Calculated properties

According to r2SCAN shifted to the HSE06 gap, orthorhombic lanthanum hafnium oxynitride (LaHfO2N) (I212121) has an optical absorption edge at 1 μm⁻¹ (direct transitions only) of 3.94 eV, a calculated onset energy in excess of the band gap Eg of 0.39 eV, an optical absorption edge at 10 μm⁻¹ (direct transitions only) of 4.66 eV, a direct absorption coefficient at 589 nm of 0.00 per μm and a photovoltaic efficiency limit of a 0.5 μm film from direct optical transitions of 0.1 %.

According to r2SCAN, tetragonal AlScY2N (P4/mmm) has a formation energy of -1.08 eV per atom.

According to r2SCAN, tetragonal SnGaCuRhLa (P4/nmm) has a Fermi-level DOS projected onto Sn 5s orbitals (per eV per Sn atom) of 0.029 and a Fermi-level DOS projected onto Sn 5p orbitals (per eV per Sn atom) of 0.26.

According to r2SCAN+U shifted to the HSE06 gap, monoclinic MnCo3MgO8 (C2) has a static index of refraction (electronic only) of 2.41, a high-frequency dielectric constant of 5.80, a refractive index n (λ = 589 nm) of 2.61, a Δn(λ → ∞) of 0.417, a double refraction for 589 nm light of 0.535 and an optical absorption edge at 1 μm⁻¹ (direct transitions only) of 2.59 eV.

At the r2SCAN level, rhombohedral Mg8Ca3Ba (R3m) shows a cell volume per atom of 29.7 Å3/atom.

According to r2SCAN, orthorhombic IrV3N (Cmcm) has a Fermi-level DOS projected onto V 3d orbitals (per eV per V atom) of 1.02, a Fermi-level DOS projected onto Ir 5d orbitals (per eV per Ir atom) of 0.42 and a Fermi-level DOS projected onto N 2p orbitals (per eV per N atom) of 0.046.

At the r2SCAN level, trigonal In2MgLa3 (P-3m1) shows an unscreened plasma energy of the conduction electrons of 2.10 eV, a minimum principal-axis bare plasma energy ħω_p,min of 2.03 eV, a first (lowest) plasmon energy of 11.28 eV, a −Re(ε)/Im(ε) at a wavelength of 633 nm of 0.03, a fraction of incident sunlight absorbed by an opaque specimen of 41 % and a visible light transmittance of a 10 nm film of 21 %.

According to r2SCAN+rVV10, tetragonal Sn2InSb (I-42d) has an electric field gradient Vzz at In of -0.04 ×10²¹ V/m², an electric field gradient Vzz at Sn of -21.5 ×10²¹ V/m², an asymmetry parameter of the electric field gradient at Sn of 0.58, an electric field gradient Vzz at Sb of 1.23 ×10²¹ V/m², an asymmetry parameter of the electric field gradient at Sb of 0.00 and a Sb quadrupolar coupling constant CQ (absolute value) of 16.2 MHz.